Computed values

Formula  Case  Theory  Remark  Ea,app (from the gas-phase reactant) [eV]
reaction Rh(EtCp)(cod)* → Rh(cyclo[C(CHCH3)CHCHCHCH])(cod)* + H* on Rh(111)  cod: 1,5-cyclooctadiene  RPBE//rev-vdW-DF2  -  1.07
elementary step Si3H8* + * → SiH3SiH2SiH2* + H* on tetragonal MoSi2(112) with Si termination  -  RPBE//rev-vdW-DF2  -  0.74
elementary step SiH3I* → SiH3* + I* on the Si termination of C54-TiSi2(111) at 15.4 nm⁻² Si precoverage  lateral cell area: 1.36 nm²  RPBE//rev-vdW-DF2  the surface itself rearranges; the layer is metastable  0.63
decomposition of surface-bound RuO2 to surface-bound RuO and O on Ru(0001) with 5.9 coadsorbed N atoms per nm²  lateral cell area: 1.02 nm²  RPBE//rev-vdW-DF2  any barrier to entering the layer is left out  -2.41
loss of one H atom from adsorbed AlH2I to the Mo(110) surface, leaving AlHI* and H*  -  RPBE//rev-vdW-DF2  -  -2.76